Relaxed structures from a DFT study of Ti on Si's site at the perfect screw dislocation in Si (Fd-3m)

They can include metastable forms and reference structures, such as a clean host or a free molecule. Learned potentials proposed many of the starting structures, and made any amorphous part.

The defect in the dipole's cell (Si575Ti, charge -2), relaxed in r2SCAN:
576
Lattice="20.3435 -18.8596 1.9249 19.8426 18.8596 -1.9245 0 0 15.3992" pbc="T T T"
Si 28.891 9.81 -0.955
Si 13.279 8.984 -0.717
Si 26.66 9.058 -0.739
Si 13.278 6.624 -0.639
Si 15.503 9.777 -0.562
Si 24.413 13.01 -0.576
Si 17.764 5.875 -0.464
Si 24.443 5.916 -0.532
Si 19.983 6.682 -0.451
Si 19.974 9.039 -0.496
Si 22.197 9.843 -0.536
Si 15.501 12.135 -0.536
Si 22.19 12.202 -0.486
Si 17.721 12.936 -0.451
Si 17.794 3.521 -0.319
Si 17.702 15.291 -0.321
Si 19.912 16.105 -0.294
Si 15.741 0.363 -0.025
Si 39.037 0.384 0.001
Si 19.835 18.456 -0.049
Si 13.575 -0.454 0.053
Si 26.678 -0.37 0.058
Si 5.59 0.442 0.083
Si 24.656 -3.51 0.397
Si 13.51 -2.813 0.365
Si 28.775 0.55 0.435
Si 5.481 2.787 0.361
Si 34.528 3.481 0.398
Si 26.876 -2.696 0.535
Si 32.312 2.671 0.534
Si 11.323 -3.701 0.648
Si 7.715 3.508 0.61
Si 11.307 -6.021 0.722
Si 7.709 5.884 0.701
Si 29.155 -6.661 0.827
Si 30.012 6.67 0.852
Si 30.022 9.028 0.925
Si 9.055 -6.69 1.044
Si 9.925 6.653 1.043
Si 9.926 9.018 0.958
Si 31.371 -5.89 1.153
Si 31.377 -3.517 1.222
Si 27.759 6.011 1.176
Si 12.162 9.764 1.173
Si 25.548 9.847 1.232
Si 12.206 2.679 1.348
Si 27.741 3.694 1.254
Si 14.41 5.847 1.332
Si 25.548 12.212 1.296
Si 6.764 -2.664 1.379
Si 16.633 6.646 1.435
Si 23.326 6.703 1.403
Si 16.626 9.003 1.38
Si 23.32 9.061 1.371
Si 18.848 9.806 1.428
Si 14.386 12.91 1.383
Si 4.544 -3.486 1.501
Si 33.603 -2.795 1.523
Si 25.563 2.794 1.544
Si 14.427 3.489 1.489
Si 21.105 5.902 1.481
Si 18.838 12.162 1.469
Si 21.057 12.967 1.462
Si 10.289 -0.548 1.609
Si 18.917 2.735 1.64
Si 21.128 3.546 1.618
Si 21.028 15.322 1.604
Si 33.53 -0.452 1.861
Si 23.337 -0.382 1.939
Si 2.186 0.415 1.907
Si 12.412 0.355 1.889
Si 18.989 0.385 1.915
Si 25.499 0.437 1.878
Si 35.735 0.361 1.929
Si 16.784 -0.431 1.962
Si 6.669 -0.34 2.032
Si 19.146 -16.125 2.181
Si 21.359 -15.309 2.204
Si 21.286 -3.541 2.212
Si 16.838 -2.785 2.191
Si 21.342 -12.954 2.334
Si 19.091 -6.701 2.341
Si 21.309 -5.895 2.35
Si 14.626 -3.59 2.295
Si 23.497 -2.725 2.258
Si 35.659 2.706 2.271
Si 4.354 3.573 2.287
Si 16.881 -12.218 2.378
Si 23.562 -12.15 2.408
Si 16.876 -9.861 2.427
Si 23.565 -9.792 2.44
Si 19.098 -9.057 2.383
Si 14.634 -5.945 2.424
Si 14.66 -13.02 2.471
Si 25.793 -6.629 2.509
Si 10.159 -2.772 2.516
Si 12.414 -9.092 2.626
Si 25.786 -8.985 2.574
Si 12.419 -6.742 2.634
Si 28.046 -3.49 2.568
Si 31.157 3.496 2.57
Si 28.029 -5.858 2.691
Si 8.812 2.865 2.657
Si 31.151 5.858 2.706
Si 8.706 0.559 2.934
Si 28.768 0.597 2.897
Si 28.894 9.832 2.903
Si 7.938 -5.868 3.035
Si 11.059 5.847 3.037
Si 32.513 -6.745 3.078
Si 28.905 2.904 3.102
Si 13.283 8.984 3.143
Si 26.659 9.087 3.143
Si 7.949 -3.498 3.156
Si 30.263 -2.761 3.158
Si 11.062 3.482 3.182
Si 13.287 6.627 3.22
Si 26.654 6.736 3.153
Si 24.438 5.935 3.332
Si 15.506 9.778 3.292
Si 22.194 9.835 3.312
Si 15.501 12.134 3.322
Si 24.411 12.997 3.262
Si 34.722 -3.596 3.437
Si 17.759 5.868 3.385
Si 19.98 6.675 3.398
Si 19.972 9.031 3.353
Si 22.188 12.194 3.361
Si 17.719 12.938 3.404
Si 36.933 -2.788 3.548
Si 3.394 -2.719 3.483
Si 15.568 2.701 3.476
Si 17.786 3.512 3.53
Si 24.45 3.579 3.463
Si 17.695 15.295 3.54
Si 22.242 2.768 3.568
Si 19.905 16.106 3.565
Si 3.228 -0.379 3.827
Si 36.891 -0.436 3.802
Si 26.751 -0.332 3.765
Si 15.62 0.359 3.841
Si 22.29 0.419 3.849
Si 39.089 0.382 3.847
Si 13.392 -0.458 3.939
Si 20.104 -0.402 3.87
Si 5.397 0.435 3.903
Si 32.517 0.363 3.874
Si 19.816 18.454 3.851
Si 22.486 -16.095 4.103
Si 18.03 -15.344 4.145
Si 17.958 -3.569 4.131
Si 20.169 -2.755 4.109
Si 30.399 -0.553 4.101
Si 24.642 -3.49 4.241
Si 13.5 -2.802 4.215
Si 5.464 2.793 4.213
Si 18.006 -12.987 4.282
Si 24.683 -12.933 4.336
Si 20.226 -12.18 4.271
Si 20.221 -9.823 4.311
Si 15.759 -6.726 4.337
Si 22.44 -6.66 4.299
Si 17.977 -5.924 4.261
Si 34.526 3.489 4.257
Si 13.54 -12.237 4.441
Si 15.759 -9.082 4.369
Si 22.443 -9.019 4.351
Si 24.663 -5.854 4.392
Si 26.86 -2.669 4.352
Si 32.305 2.688 4.397
Si 26.907 -12.153 4.505
Si 13.54 -9.884 4.506
Si 26.911 -9.799 4.515
Si 11.266 -3.523 4.464
Si 7.652 3.68 4.496
Si 11.27 -5.898 4.559
Si 7.666 5.999 4.566
Si 29.149 -6.689 4.676
Si 30.022 6.663 4.695
Si 29.141 -9.047 4.755
Si 9.927 9.021 4.809
Si 30.022 9.023 4.769
Si 9.053 -6.665 4.904
Si 9.919 6.663 4.889
Si 31.402 -6.024 4.985
Si 31.419 -3.703 5.023
Si 27.794 5.926 5.033
Si 12.163 9.755 5.04
Si 27.794 3.567 5.113
Si 25.532 9.877 5.091
Si 6.774 -2.696 5.2
Si 12.216 2.65 5.227
Si 14.408 5.837 5.19
Si 16.627 8.999 5.232
Si 23.314 9.066 5.226
Si 25.532 12.229 5.155
Si 14.381 12.911 5.241
Si 4.552 -3.505 5.338
Si 14.435 3.473 5.348
Si 21.1 5.905 5.335
Si 16.633 6.641 5.287
Si 23.317 6.709 5.262
Si 18.851 9.804 5.278
Si 18.845 12.161 5.318
Si 21.066 12.969 5.311
Si 33.602 -2.816 5.362
Si 25.58 2.794 5.388
Si 8.689 0.532 5.456
Si 18.915 2.736 5.491
Si 21.126 3.55 5.474
Si 21.041 15.326 5.451
Si 33.66 -0.462 5.714
Si 6.568 -0.372 5.736
Si 25.67 0.449 5.696
Si 16.799 -0.43 5.773
Si 23.456 -0.37 5.781
Si 2.183 0.41 5.819
Si 18.996 0.386 5.756
Si 35.824 0.353 5.779
Si 12.307 0.325 5.883
Si 19.162 -16.127 6.032
Si 16.837 -2.782 6.035
Si 21.372 -15.317 6.053
Si 14.625 -3.591 6.141
Si 21.294 -3.53 6.065
Si 23.509 -2.715 6.113
Si 35.671 2.695 6.116
Si 4.348 3.57 6.146
Si 21.35 -12.961 6.184
Si 16.884 -12.211 6.231
Si 19.101 -9.051 6.236
Si 19.096 -6.694 6.195
Si 21.315 -5.887 6.201
Si 14.663 -13.013 6.33
Si 23.568 -12.157 6.259
Si 16.88 -9.854 6.28
Si 23.563 -9.802 6.289
Si 14.638 -5.946 6.267
Si 12.411 -9.084 6.449
Si 25.79 -9.021 6.418
Si 12.413 -6.727 6.437
Si 25.784 -6.66 6.351
Si 28 -3.514 6.378
Si 8.82 2.755 6.364
Si 31.141 3.491 6.432
Si 28.007 -5.878 6.529
Si 10.168 -2.88 6.51
Si 30.392 -0.595 6.578
Si 31.143 5.857 6.558
Si 10.27 -0.573 6.785
Si 28.893 9.819 6.75
Si 7.921 -5.862 6.895
Si 30.252 -2.901 6.853
Si 11.042 5.847 6.881
Si 32.515 -6.76 6.956
Si 7.92 -3.497 7.036
Si 28.918 2.809 7.019
Si 11.031 3.479 7.005
Si 26.653 6.738 6.967
Si 13.28 8.976 7.003
Si 26.657 9.084 6.973
Si 13.278 6.618 7.072
Si 15.504 9.774 7.142
Si 24.414 13.009 7.128
Si 17.765 5.876 7.239
Si 24.443 5.927 7.178
Si 19.975 9.039 7.207
Si 22.197 9.844 7.167
Si 15.502 12.131 7.172
Si 22.191 12.202 7.216
Si 34.707 -3.593 7.294
Si 3.416 -2.722 7.326
Si 15.584 2.706 7.335
Si 24.465 3.571 7.315
Si 19.984 6.682 7.253
Si 17.722 12.933 7.251
Si 36.914 -2.786 7.408
Si 22.255 2.766 7.417
Si 17.796 3.522 7.385
Si 17.698 15.288 7.384
Si 19.909 16.104 7.408
Si 32.384 0.291 7.59
Si 3.367 -0.378 7.687
Si 20.127 -0.399 7.717
Si 26.693 -0.37 7.716
Si 36.817 -0.442 7.72
Si 15.742 0.365 7.681
Si 22.348 0.417 7.69
Si 39.02 0.376 7.73
Si 19.835 18.455 7.664
Si 13.576 -0.453 7.755
Si 5.592 0.441 7.785
Si 28.811 0.575 7.8
Si 22.478 -16.095 7.97
Si 18.035 -15.343 7.991
Si 17.958 -3.561 7.982
Si 20.174 -2.752 7.962
Si 18.01 -12.989 8.13
Si 20.227 -12.182 8.118
Si 22.44 -6.664 8.148
Si 17.974 -5.918 8.112
Si 24.65 -3.506 8.089
Si 13.512 -2.811 8.066
Si 5.482 2.786 8.063
Si 34.515 3.459 8.096
Si 24.683 -12.935 8.197
Si 20.223 -9.826 8.16
Si 15.756 -9.079 8.221
Si 22.443 -9.022 8.2
Si 15.754 -6.722 8.19
Si 24.661 -5.866 8.236
Si 26.87 -2.705 8.218
Si 32.299 2.628 8.214
Si 13.529 -12.225 8.293
Si 11.325 -3.698 8.35
Si 7.715 3.509 8.311
Si 26.899 -12.138 8.404
Si 13.528 -9.861 8.354
Si 26.904 -9.789 8.392
Si 11.31 -6.017 8.423
Si 7.709 5.884 8.402
Si 29.135 -6.687 8.52
Si 29.139 -9.046 8.607
Si 30.024 6.669 8.551
Si 30.026 9.027 8.625
Si 9.057 -6.683 8.747
Si 9.924 6.655 8.745
Si 9.924 9.02 8.661
Si 31.37 -5.973 8.828
Si 31.394 -3.631 8.828
Si 27.776 3.683 8.93
Si 27.775 6.003 8.868
Si 12.154 9.779 8.886
Si 25.549 9.85 8.946
Si 12.205 2.681 9.049
Si 14.409 5.849 9.041
Si 25.548 12.214 9.004
Si 6.766 -2.664 9.08
Si 16.632 6.647 9.137
Si 23.327 6.705 9.111
Si 16.625 9.004 9.084
Si 23.321 9.063 9.075
Si 18.847 9.806 9.129
Si 14.379 12.919 9.083
Si 4.546 -3.487 9.203
Si 33.572 -2.801 9.216
Si 25.601 2.799 9.244
Si 14.426 3.49 9.192
Si 21.107 5.902 9.185
Si 18.839 12.162 9.171
Si 21.058 12.967 9.163
Si 10.288 -0.547 9.308
Si 18.922 2.735 9.343
Si 21.134 3.546 9.324
Si 21.029 15.321 9.303
Si 33.311 -0.478 9.629
Si 2.186 0.415 9.612
Si 12.409 0.356 9.588
Si 19.002 0.385 9.618
Si 25.667 0.45 9.627
Si 16.792 -0.431 9.662
Si 23.458 -0.364 9.675
Si 6.674 -0.339 9.732
Si 35.584 0.325 9.651
Si 19.138 -16.131 9.894
Si 21.352 -15.314 9.91
Si 21.303 -3.531 9.916
Si 16.841 -2.784 9.893
Si 21.337 -12.959 10.038
Si 19.097 -6.698 10.043
Si 14.628 -3.589 9.996
Si 23.523 -2.716 9.965
Si 35.613 2.674 9.985
Si 4.355 3.576 9.989
Si 16.876 -12.226 10.079
Si 23.557 -12.155 10.11
Si 16.876 -9.865 10.128
Si 23.56 -9.798 10.14
Si 19.099 -9.057 10.085
Si 14.637 -5.944 10.125
Si 21.318 -5.889 10.052
Si 14.653 -13.034 10.169
Si 25.781 -6.64 10.203
Si 28.039 -3.514 10.228
Si 10.159 -2.771 10.217
Si 29.122 0.527 10.207
Si 12.417 -9.09 10.328
Si 25.78 -8.993 10.273
Si 12.421 -6.741 10.335
Si 31.175 3.467 10.264
Si 28.011 -5.876 10.382
Si 8.813 2.867 10.357
Si 31.154 5.834 10.401
Si 30.28 -2.736 10.622
Si 8.709 0.561 10.635
Si 28.896 9.824 10.604
Si 7.938 -5.867 10.738
Si 28.937 2.809 10.743
Si 11.059 5.852 10.738
Si 32.5 -6.723 10.796
Si 26.667 9.063 10.847
Si 7.949 -3.497 10.858
Si 11.063 3.486 10.883
Si 13.283 6.64 10.925
Si 26.671 6.702 10.858
Si 13.277 9.003 10.852
Si 24.446 5.924 11.032
Si 15.504 9.785 10.992
Si 22.194 9.837 11.014
Si 15.497 12.142 11.021
Si 24.41 13 10.966
Si 34.706 -3.586 11.134
Si 17.758 5.869 11.085
Si 19.978 6.676 11.098
Si 19.972 9.033 11.053
Si 22.188 12.195 11.062
Si 17.717 12.942 11.102
Si 36.918 -2.785 11.245
Si 3.395 -2.719 11.183
Si 15.566 2.699 11.174
Si 17.784 3.512 11.228
Si 24.468 3.568 11.163
Si 17.692 15.298 11.233
Si 22.256 2.764 11.269
Si 19.903 16.107 11.261
Si 3.237 -0.378 11.524
Si 36.838 -0.432 11.49
Si 15.614 0.357 11.535
Si 22.323 0.414 11.549
Si 39.054 0.38 11.539
Si 19.819 18.457 11.529
Si 13.387 -0.46 11.635
Si 20.127 -0.404 11.565
Si 26.965 -0.335 11.555
Si 5.404 0.438 11.602
Si 32.02 0.181 11.657
Si 22.487 -16.095 11.806
Si 17.962 -3.571 11.831
Si 20.176 -2.756 11.81
Si 17.996 -15.365 11.85
Si 24.661 -3.494 11.946
Si 13.497 -2.804 11.914
Si 5.469 2.797 11.913
Si 17.989 -13.005 11.985
Si 24.686 -12.93 12.037
Si 20.213 -12.19 11.973
Si 20.217 -9.83 12.012
Si 15.759 -6.731 12.038
Si 22.444 -6.661 12.002
Si 17.978 -5.927 11.961
Si 34.445 3.426 11.963
Si 13.536 -12.249 12.141
Si 15.757 -9.088 12.07
Si 22.442 -9.022 12.052
Si 24.67 -5.857 12.095
Si 26.897 -2.687 12.054
Ti 29.596 -0.905 12.121
Si 32.213 2.565 12.123
Si 26.91 -12.146 12.206
Si 13.539 -9.894 12.207
Si 26.915 -9.789 12.216
Si 11.264 -3.526 12.164
Si 7.655 3.686 12.196
Si 11.268 -5.902 12.259
Si 7.671 6.007 12.266
Si 29.145 -6.668 12.369
Si 30.021 6.634 12.393
Si 29.144 -9.03 12.456
Si 9.929 9.037 12.508
Si 30.019 9.001 12.467
Si 9.052 -6.671 12.604
Si 9.922 6.676 12.589
Si 31.368 -5.911 12.67
Si 31.389 -3.55 12.674
Si 27.813 5.835 12.723
Si 12.151 9.813 12.735
Si 27.832 3.443 12.819
Si 25.535 9.867 12.787
Si 6.773 -2.695 12.9
Si 12.215 2.65 12.926
Si 14.408 5.836 12.886
Si 16.626 9.002 12.929
Si 23.316 9.063 12.923
Si 25.534 12.223 12.853
Si 14.377 12.928 12.936
Si 4.551 -3.503 13.04
Si 14.434 3.472 13.045
Si 21.1 5.904 13.031
Si 16.631 6.643 12.986
Si 23.319 6.705 12.957
Si 18.849 9.807 12.976
Si 18.844 12.164 13.015
Si 21.064 12.971 13.009
Si 33.598 -2.78 13.06
Si 25.59 2.756 13.085
Si 21.04 15.329 13.147
Si 8.691 0.533 13.157
Si 18.911 2.735 13.186
Si 21.123 3.549 13.167
Si 6.57 -0.371 13.436
Si 33.55 -0.422 13.357
Si 18.983 0.383 13.435
Si 25.7 0.411 13.407
Si 16.789 -0.436 13.461
Si 23.468 -0.382 13.489
Si 2.185 0.414 13.507
Si 35.749 0.356 13.454
Si 12.306 0.324 13.58
Si 19.151 -16.129 13.73
Si 16.833 -2.786 13.73
Si 21.365 -15.317 13.751
Si 14.621 -3.597 13.839
Si 21.298 -3.537 13.766
Si 23.517 -2.725 13.817
Si 35.653 2.696 13.809
Si 4.352 3.574 13.843
Si 21.349 -12.96 13.883
Si 16.855 -12.24 13.932
Si 19.09 -9.063 13.936
Si 19.091 -6.704 13.895
Si 21.312 -5.894 13.903
Si 14.628 -13.061 14.031
Si 23.569 -12.153 13.958
Si 16.866 -9.876 13.98
Si 23.569 -9.795 13.989
Si 14.633 -5.952 13.965
Si 12.406 -9.096 14.148
Si 25.798 -9.008 14.119
Si 12.409 -6.737 14.136
Si 25.798 -6.643 14.057
Si 28.044 -3.475 14.101
Si 8.821 2.757 14.063
Si 31.103 3.461 14.15
Si 28.028 -5.852 14.233
Si 10.166 -2.881 14.209
Si 31.126 5.833 14.268
Si 10.271 -0.574 14.485
Si 32.489 -6.679 14.648
Si 7.92 -5.864 14.593
Si 30.283 -2.776 14.589
Si 30.41 -0.429 14.551
Si 11.043 5.85 14.578
Si 26.661 6.704 14.647
Si 7.918 -3.498 14.734
Si 11.032 3.481 14.703
Si 28.903 2.736 14.811
Si 34.707 -3.579 14.981
Si 3.414 -2.72 15.024
Si 15.583 2.704 15.031
Si 24.459 3.558 15.001
Si 36.918 -2.781 15.102
Si 22.243 2.761 15.107
Si 3.364 -0.376 15.38
Si 20.084 -0.406 15.397
Si 36.839 -0.431 15.362
Si 32.46 0.347 15.353
Si 22.29 0.409 15.356
Si 22.482 -16.092 15.664
Si 18.022 -15.345 15.686
Si 17.95 -3.568 15.677
Si 20.163 -2.757 15.654
Si 18.004 -12.991 15.827
Si 20.223 -12.184 15.815
Si 22.44 -6.667 15.85
Si 17.967 -5.925 15.81
Si 24.688 -12.929 15.895
Si 20.221 -9.828 15.858
Si 15.748 -9.088 15.919
Si 22.443 -9.023 15.899
Si 15.747 -6.73 15.887
Si 24.663 -5.866 15.941
Si 13.513 -12.242 15.994
Si 26.905 -12.129 16.103
Si 13.52 -9.875 16.053
Si 26.913 -9.777 16.093
Si 29.148 -9.027 16.308
